First-principles data

| Formula | Space group | observed | Functional | Result |
|---|---|---|---|---|
| BaSc₂OF₆ | Cmmm, orthorhombic | - | r2SCAN | density ρ 4.25 g/cm3 |
| Pb₃FeAs₈O₂₄ | C2/m, monoclinic | - | r2SCAN+U+rVV10 | volume 11.9 Å^3/atom |
| CrRuCl6 | R3 | - | r2SCAN+U | theoretical direct gap Eg^dir 0.63 eV |
| wurtzite ZnO | - | band gap = 3.2 eV (bulk) | r2SCAN | theoretical direct gap Eg^dir 1.24 eV |
| Sr₂BN₂Br | R3̄m, rhombohedral | Sr2BN2Br (trigonal): density = 3.77 g/cm³ (X-ray density) | r2SCAN | density ρ 3.74 g/cm3; E_hull (compound itself excluded from the hull) -43 meV/atom; E_coh 5.06 eV atom⁻¹ |
| NaSrSb | P-62m | - | HSE06 | theoretical direct gap Eg^dir 1.58 eV |
| Ag2FeCl4 | I-42m | - | r2SCAN+U | density ρ 3.48 g/cm3; E_hull (compound itself excluded from the hull) 62 meV/atom |
| K₄MgFeSe₄ (potassium magnesium iron selenide) | I222, orthorhombic | - | r2SCAN | theoretical direct gap Eg^dir 0.91 eV |